1. Y2CuAl7 (space group P4mm): DFT-r2SCAN interband ε2 (0.5 eV) 88, interband ε2 (0.75 eV) 58, interband ε2 (1 eV) 38, interband ε2 (1.25 eV) 41, interband ε2 (1.5 eV) 34, interband ε2 (2 eV) 31
2. BaCoSi2 (space group Pmmn): DFT-r2SCAN interband ε2 (0.5 eV) 23, interband ε2 (0.75 eV) 31, interband ε2 (1 eV) 23, interband ε2 (1.25 eV) 17, interband ε2 (1.5 eV) 16, interband ε2 (2 eV) 12
3. AlZr3 (space group Pmmn): DFT-r2SCAN interband ε2 (3 eV) 17, interband ε2 (5 eV) 7.1
4. Te (space group C2/m): r²SCAN+rVV10 interband ε2 (3 eV) 2.3, interband ε2 (5 eV) 1.1